Calculated properties

Within LDA, Sc₃Te₄ (scandium telluride) in Cmmm is found to have a density of states N(E) averaged over approximately EF ± 0.4 eV of 0.423 states/eV per atom.
Si substituting for Al in Ca5Ag2Al in Fmmm (1 in 4) was studied in HSE06, where its density of states N(E) averaged over approximately EF ± 0.4 eV equals 0.534 states/eV per atom.
Within r2SCAN+SOC, intermetallic La₂YSn in P4/mmm is found to have a density of states N(E) averaged over approximately EF ± 0.4 eV of 1.169 states/eV per atom.
Within PBEsol, a (001) surface slab of intermetallic ScTiIr (approximately 8 Å thick, indexed in the ordered unit cell, with La on the outermost Sc sites) is found to have a density of states N(E) averaged over approximately EF ± 0.2 eV of 1.145 states/eV per atom, a spin polarisation in the vicinity of the Fermi level of 1.70 % and a maximum spin magnetic moment on a single atom of 0.326 μB.
Within LDA, gallium at the aluminum position in Sc₆Al₂CO in Fm3̄m (1 of 8 replaced) is found to have a density of states N(E) averaged over approximately EF ± 0.4 eV of 0.461 states/eV per atom.
Aluminum at the zinc position (site 2 of 2) in Cs₂Zn₃S₄ (cesium zinc sulfide) in Ibam (1 of 12 replaced) was studied in PET-OMat-S+D3(BJ) (machine-learned potential), where its energy of substitution equals -0.52 eV.
Within HSE06, a neutral vacant titanium site in ordered Zr₀.₅Ti₀.₅Fe in P4/mmm (calculated in a cell of 32 atoms) (remark: doubtful: the average over energy may be far from the value at the Fermi level itself, and can even change the other way) is found to have a density of states N(E) averaged over approximately EF ± 0.4 eV of 0.268 states/eV per atom.
The (110) surface of Ta8V in I4/mmm (13.8 Å film) was studied in r2SCAN+SOC (remark: doubtful: it includes the strain energy of another functional's geometry), where its γ_surf equals 2.54 J/m2.
Within PBEsol, a neutral platinum-on-yttrium antisite in intermetallic CaYPt₂ in P4/mmm (calculated in a cell of 32 atoms) is found to have a density of states N(E) averaged over approximately EF ± 0.4 eV of 0.393 states/eV per atom.
A neutral vacant gold site (site 3 of 3) in intermetallic Ca₂MgAu₄Ga₃ in P4̄m2 (30-atom simulation cell, with respect to the elemental phases) was studied in mBEEF (remark: doubtful: it includes the strain energy of another functional's geometry), where its energy of formation equals 2.18 eV.
Rhenium at the zinc position in ilmenite-type zinc metatitanate (1 of 8 replaced) was studied in r²SCAN, where its length of lattice vector a equals 5.100 Å, its unit-cell parameter c equals 13.77 Å, its average distance from the dopant site to its 6 nearest neighbors equals 2.054 Å and its volume change per atom equals 0.371 %.
Within PBEsol, a neutral As-on-Ga antisite (site 3 of 4) in In2Ga4PAs5 in P3m1 (36-atom cell) (remark: doubtful) is found to have a net spin magnetisation per cell of 0.222 μB and a maximum spin magnetic moment on a single atom of 0.025 μB.